DFT results

| crystal | case | method | remark | result |
|---|---|---|---|---|
| substrate-free Hf0.5Zr0.5O2 film with a thickness of 8 cation layers, cut parallel to the (001) plane of the polar Pca21 crystal | c is the polar axis, cation planes alternate between Hf and Zr, equilibrium in-plane lattice, areas of the original cut, nothing adsorbed, face names follow the as-cut polarization | r2SCAN+rVV10 | this method missed its lab check; the film left that phase as it relaxed, and what it became depends on the search | expansion (+) or contraction (−) of the 1–2 cation layer spacing relative to bulk (numbering starts at the face the polarization points toward) 4.1 %; expansion (+) or contraction (−) of the 2–3 cation layer spacing relative to bulk (numbering starts at the face the polarization points toward) 5.9 %; expansion (+) or contraction (−) of the 3–4 cation layer spacing relative to bulk (numbering starts at the face the polarization points toward) 4.2 %; expansion (+) or contraction (−) of the 4–5 cation layer spacing relative to bulk (numbering starts at the face the polarization points toward) 5.3 %; expansion (+) or contraction (−) of the 5–6 cation layer spacing relative to bulk (numbering starts at the face the polarization points toward) 4.2 %; expansion (+) or contraction (−) of the 6–7 cation layer spacing relative to bulk (numbering starts at the face the polarization points toward) 5.9 % |
| freestanding (001)-oriented tetragonal HfO2 (P42/nmc) thin film with a thickness of 2 cation layers | indexed in a 3.6 × 3.6 × 5.2 Å basis, double-sided H2O adsorption, 2 per side per 25 Å² cell | r2SCAN+rVV10 | not checked against measurements; it may have no barrier to the lower form; sensitive to the arrangement of H; only metastable | bulk-referenced out-of-plane strain between cation planes 1 and 2 (labeled from the higher-vacuum-level side) -1.5 % |